HSE06 on r2SCAN geometries run on amorphous In-Zn oxide (In:Zn = 5:1), In atom (bonded to 5 O; 3.86 Å from the defect) at an O vacancy holding two H (charge +2; as one H on metal and a hydroxyl; the missing O was bonded to 3 In; nearest metals In at 2.0 Å, In at 2.3 Å, In at 2.7 Å, Zn at 2.8 Å and In at 3.5 Å) (remark: such values missed their lab check, which had only other elements; a learned potential made the glass) finished: quadrupole coupling C_Q of ¹¹⁵In = 133 MHz